HgAlBr4 [No. 2]
functional: r2SCAN+rVV10
formation energy: -1.01 eV/atom

chromium(IV) fluoride [No. 15]
functional: r2SCAN+U+rVV10
formation energy: -2.60 eV/atom
expt.: CrF4 (phase not stated): formation enthalpy -1199.5 kJ/mol (298 K)

Nb0.75Ta0.25S2 [No. 194], random solid solution
functional: r2SCAN+rVV10
formation energy: -1.22 eV/atom

AgAlS1.5Se0.5 [No. 122], random solid solution
functional: r2SCAN
formation energy: -0.86 eV/atom

Ba1.875Sr1.125GeO [No. 62], random solid solution
functional: r2SCAN+rVV10
formation energy: -1.57 eV/atom

Mn3FeO8 [No. 166]
functional: r2SCAN+U+rVV10
formation energy: -1.60 eV/atom

Gd0.25Er0.75PdSi [Pmmn], random alloy
functional: r2SCAN
formation energy: -1.05 eV/atom

Bi2Cu5B4O14 [No. 2]
functional: r2SCAN
formation energy: -1.60 eV/atom

Y5GeSn3 [Cmce], random alloy
functional: r2SCAN
remark: The cell didn't keep the structure that is given, since it was strained by 4%, so its values are those of a distorted form
formation energy: -0.90 eV/atom

CoMn4O8 [C2/m]
functional: r2SCAN
formation energy: -1.86 eV/atom

HfSnSe4 [No. 10]
functional: r2SCAN+rVV10
formation energy: -0.94 eV/atom

Y0.75Ca0.25B6 [No. 221], random solid solution
functional: r2SCAN
formation energy: -0.47 eV/atom

EuSnP [P4/nmm]
functional: r2SCAN+rVV10
formation energy: -0.98 eV/atom

Si0.933Sn0.067 [Fd-3m], random alloy
functional: r2SCAN
formation energy: 0.04 eV/atom

3R-molybdenum(IV) selenide
functional: r2SCAN+rVV10
formation energy: -0.75 eV/atom
expt.: MoSe2 (P63/mmc): formation enthalpy -234.4 kJ/mol, or -0.8098 eV/atom (298 K, fluorine combustion calorimetry)

Mn0.75Sc0.25CoSi [No. 62], random solid solution
functional: r2SCAN
formation energy: -0.51 eV/atom